Computed values

With GGA-PBEsol, we obtain for a (10-11)-oriented rhombohedral RhPt surface in R-3m (9.4 Å thick layer) a density of states within about 0.2 eV of the Fermi level of 1.776 states/eV per atom.
Calculations on Ca6O5F in C2/m with HSE (remark: doubtful: it includes the strain energy of another functional's geometry) yield an energy of formation of -2.86 eV/atom.
Calculations on the point defect Sn_In in tetragonal Ni9InSb2 in P4/mmm (sublattice concentration 1/4) with GGA-PBEsol yield a density of states within about 0.4 eV of the Fermi level of 0.648 states/eV per atom.
With GGA-PBEsol, we obtain for a (10-10)-oriented hexagonal UAu2 surface in P6/mmm (12.4 Å thick layer) (remark: not the ground state) a work function of 4.75 eV.
Calculations on monoclinic BaScCuTe3 in P2_1/m with HSE yield a calculated smallest direct gap of 0.893 eV.
Calculations on the point defect Cr_Mn in trigonal V3MnGa2C2 in P3m1 (sublattice concentration 1/4) with r²SCAN yield a substitution energy of 0.18 eV.
Calculations on monoclinic Sr3PbZr4Se12 in Pm with r²SCAN yield a density of 5.601 g/cm³, a mean distance to the nearest neighbour of 2.740 Å, a lattice constant a of 9.124 Å, a lattice constant b of 3.982 Å, a lattice constant c of 14.55 Å and a β of the conventional cell of 90.19 °.
With DD-r²SCANH, we obtain for chalcopyrite silver gallium sulfide in I-42d a calculated widest gap near the Fermi level of 2.621 eV and a calculated gap between filled and empty levels of 2.621 eV. In experiments on AgGaS2 (I-42d), the band gap is 2.76 eV (chalcopyrite).
With GGA-PBEsol, we obtain for monoclinic BiSb3Te3S3 in Pm a mean electron mass of 0.17 m_e.
With r²SCAN, we obtain for monoclinic LaLu5N6 in C2/m a bulk modulus of 172 GPa.
Calculations on orthorhombic ordered Cs0.5Rb0.5F2 in Cmmm with HSE yield a calculated band gap of 0.00 eV.
Calculations on a (311)-oriented gamma′-trinickel aluminide surface (4.2 Å thick layer) with HSEsol yield a calculated band gap of 0.00 eV. Experiment gives bulk Ni3Al (Cu3Au type, Pm-3m) a band gap of 0 eV (a metal, no gap).
Calculations on Fe substituting for Nb in rock-salt NbC in Fm-3m (1 in 27) with GGA-PBEsol (remark: doubtful) yield a net spin moment of the cell of 3.26 μB and a largest spin moment on one atom of 2.583 μB.
With rSCAN, we obtain for a (001)-oriented monoclinic CsAlSe2 surface in C2/c (5.5 Å thick layer) an electron affinity of 2.07 eV.
With HSE, we obtain for a (010)-oriented monoclinic ordered PbS0.25Se0.25Te0.5 surface in Cm (6.6 Å thick layer) an ionization energy of 4.78 eV.
Calculations on a (110)-oriented tetragonal Sc5CoNi4 surface in P4/mmm (6.6 Å thick layer) with GGA-PBEsol yield a work function of 3.73 eV.
With HSE, we obtain for the neutral point defect Vac_Se in monoclinic CsLiHgSe2 in C2/m (supercell size: 30 atoms, reference: pure elements) (remark: doubtful: it includes the strain energy of another functional's geometry) a defect formation energy of 1.54 eV.
With HSE, we obtain for MgAsP in Pna21 an energy of mixing from MgP2 and MgAs2 in the Pna21 structure of 22.64 meV/atom.
Calculations on the point defect Ge_In in rhombohedral ScInMn2O6 in R3 (sublattice concentration 1/4) with r²SCAN+rVV10 yield a calculated widest gap near the Fermi level of 0.491 eV and a calculated gap between filled and empty levels of 0.000 eV.
With r²SCAN, we obtain for HfZr2AuN in P4/mmm a bulk modulus of 175 GPa.
With mBEEF, we obtain for a (311)-oriented cubic CaTl3 surface in Pm-3m (8.6 Å thick layer) (remark: doubtful: it includes the strain energy of another functional's geometry) a surface energy of 0.44 J/m2.
Calculations on the point defect Rb_Cs in tetragonal CsK2CoO2 in I4/mmm (sublattice concentration 1/5) with HISS yield a calculated widest gap near the Fermi level of 3.000 eV, a calculated gap between filled and empty levels of 3.000 eV, a net spin moment of the cell of 10 μB and a largest spin moment on one atom of 1.851 μB.
Calculations on a (11-20)-oriented rhombohedral Ba2Pd6AlSb surface in R-3m (13.7 Å thick layer) with r²SCAN (remark: doubtful: the cells may differ in a second way, such as a distortion that only some of them made, so their differences needn't come from the stated change) yield a density of states within about 0.2 eV of the Fermi level of 0.413 states/eV per atom.
Calculations on CaV2O5 in P21/m with r²SCAN+rVV10 yield a largest spin moment on one atom of 0.765 μB.
Calculations on a (001)-oriented orthorhombic LaAuS2 surface in Pmma (11.5 Å thick layer) with r²SCAN+rVV10+SOC yield a calculated band gap of 1.00 eV.
With rVV10, we obtain for the neutral point defect S_Se (site 3 of 3) in trigonal ordered Hf0.75Zr0.25S1.25Se0.75 in P3m1 (supercell size: 36 atoms, reference: pure elements) a defect formation energy of -0.63 eV.
Calculations on a (111)-oriented vacancy-ordered double perovskite potassium hexachlorotitanate surface in Fm-3m (22.5 Å thick layer) with HISS yield a calculated smallest direct gap of 4.190 eV.
Calculations on CaPuO4 in R-3m with PBEsol+U+SOC yield a largest spin moment on one atom of 2.304 μB and a largest orbital moment on one atom, in size of 1.265 μB.
Calculations on a (010)-oriented orthorhombic RhAsTe surface in Pca2_1 (12.3 Å thick layer) with HSE yield a mean distance to the nearest neighbour of 2.482 Å, a distance between the film's outermost nuclei of 10.74 Å and a shortest distance between two atoms of 2.372 Å.
Calculations on the (11-20) surface of Pb2CdSnSe4 in R3m (6.3 Å film) with DFT-LDA yield an electron affinity of 4.73 eV.
With r²SCAN, we obtain for a (110)-oriented monoclinic Rh3Cu7 surface in C2/m (7.0 Å thick layer) a surface energy of 2.04 J/m2.
Calculations on the point defect O_N (next to 3 Nb and 3 Zr) in monoclinic ordered ZrTa0.5Nb1.5N3 in Pm (sublattice concentration 1/12) with GGA-PBEsol (remark: doubtful: it relaxed to a cell whose proportions differ from the given one's by over 8%) yield a substitution energy of -1.15 eV.